First-principles data

| Compound | Symmetry | Case | Functional | Remark | Result |
|---|---|---|---|---|---|
| Ti(HF)NF adsorbed on the N/Ti-terminated TiN(100) surface | - | - | RPBE//rev-vdW-DF2 | the same calculation in rev-vdW-DF2 missed its lab check; some starts fell apart, so it may be short-lived | formation energy (against Ti(s), HF(g), NH3(g) and H2(g)) -1.31 eV |
| gaseous WO2(NH2)2 | - | name: diamidodioxotungsten | ωB97M-V//ωB97X-D3(BJ) | - | change in the cation's energy on relaxing from the neutral's geometry -0.14 eV |
| HfSiO4 | I41/amd | F on O's site, charge 0, spin 1/2, about Cs symmetry, nucleus: O with 1 Si at 1.62 Å and 2 Hf at 2.10 to 2.30 Å, 1.62 Å from the atom with the most spin, mean of 2 alike | r²SCAN on HSE06 geometries | this charge is never the stable one | net spin on the atom (in its Voronoi cell) 0.051 electrons |
| gas-phase dissociation TaCl4(SMe)⁻ → TaCl3(SMe) + Cl⁻ | - | - | ωB97M-V//ωB97X-D3(BJ) | not checked against measurements | dissociation energy at 0 K 2.58 eV |